Crystal & System & Theory & Remark & Length of the new Ta-N bond in the product [Å] \\
\hline
AlN(10-10), with one NH2 on each top Al and one H on each top N & reaction N-H* + N-Ta(NH2)4* → (N)2Ta(NH2)3* + NH3 (condensation; following N-H* + TaCl5 → N-TaCl4* + HCl and then N-TaCl4* + NH3 → N-TaCl3(NH2)* + HCl and then N-TaCl3(NH2)* + NH3 → N-TaCl2(NH2)2* + HCl and then N-TaCl2(NH2)2* + NH3 → N-TaCl(NH2)3* + HCl and then N-TaCl(NH2)3* + NH3 → N-Ta(NH2)4* + HCl; the grafted Ta is bonded to one N of the surface), 0.93 nm² cell & r²SCAN+rVV10 & a surface group had already gained or lost an atom, unlike in the equation; the starting fragment isn't quite the equation's & 2.12 \\